Calculated properties

lone Ca atom on a substrate-free pristine 1T-SnS<sub>2</sub> single layer, activated state for permeation through the membrane
functional: r²SCAN+rVV10
distance from the sheet's mid-plane: 2.69 Å
Bader charge of Ca: 1.54 e
Hirshfeld moment of Ca: 0.00 μB
net spin moment: 0 μB
shortest Ca-S distance: 2.59 Å
deformation energy of the sheet: 5.55 eV

single Ga atom on a pristine graphene monolayer without a substrate, activated state for permeation through the membrane
functional: r²SCAN+rVV10
distance from the sheet's mid-plane: 1.36 Å
Bader charge of Ga: 1.03 e
Hirshfeld moment of Ga: 0.49 μB
net spin moment: 1 μB
shortest Ga-C distance: 1.95 Å
deformation energy of the sheet: 13.08 eV

one Pd atom on free-standing 1H-MoS<sub>2</sub> single layer with one column of S (upper and lower) substituted by O, at its landing site
functional: r²SCAN+rVV10
remark: this method missed its lab check
distance from the sheet's mid-plane: 2.86 Å

one Nb atom on free-standing pristine monolayer GaSe, where it lands
functional: r²SCAN+rVV10
remark: this method missed its lab check
distance from the sheet's mid-plane: 4.22 Å